First-principles data

[SevenNet-l3i5 (machine-learned potential)] rhombohedral MnCo3 (No. 166): bulk modulus B0 = 369 GPa